{"compound": "Sc3Co2Ge3", "space_group": "Cmcm", "method": "r²SCAN", "largest atomic moment [μB]": 1.07, "magnetisation [T]": 0.00, "size of the spin polarisation at Fermi level [%]": 0.00, "lead of parallel spins over the best other order [meV per magnetic atom]": -7}
{"compound": "α-Sr2VO4", "space_group": "I4/mmm", "method": "r²SCAN", "remark": "the magnetic order is undecided", "largest atomic moment [μB]": 0.79, "magnetisation [T]": 0.13, "size of the spin polarisation at Fermi level [%]": 99, "lead of parallel spins over the best other order [meV per magnetic atom]": 0.0}
{"compound": "TbMnO4", "space_group": "I41/amd", "method": "r²SCAN+U", "remark": "4f moments left out", "largest atomic moment [μB]": 1.53, "magnetisation [T]": 0.00, "lead of parallel spins over the best other order [meV per magnetic atom]": -6}
{"compound": "Ba2Cr2Ti4O13", "space_group": "C2/m", "method": "r²SCAN+U", "largest atomic moment [μB]": 2.35, "magnetisation [T]": 0.00, "lead of parallel spins over the best other order [meV per magnetic atom]": -6}